DFT results

crystal, space group, system, functional, remark, min. optical phonon freq. at Γ (imag. as negative) [cm⁻¹]
Ru3Ni, P-6m2, "+3% biaxial strain in the (0001) plane, other dimensions held", PET-OMat-S (machine-learned potential), -, 125.2
Bi2RuAlO6, R-3, -, MACE-MPA-0 (machine-learned potential), -, 87.14
HfMoSi, F-43m, -, GGA-PBE, -, 123.4
VCoSi, F-43m, -, GGA-PBE, -, 295.5
ScSbSeTe2, -, "sheet, +2% biaxial strain in its plane", r2SCAN meta-GGA, -, 45.32
K2PdC2, P-3m1, +2.4% uniaxial strain along [0001], PET-MAD-S 1.6 (machine-learned potential), -, 60.47
Cd3SiTe, Pmmm, -, MACE-MPA-0 (machine-learned potential), doubtful: it relaxed to a cell whose proportions differ from the given one's by over 8%, 10.76
hexagonal indium(III) nitride, -, +1.5% biaxial strain in the (0001) plane, PBE+D3(BJ), -, 80.15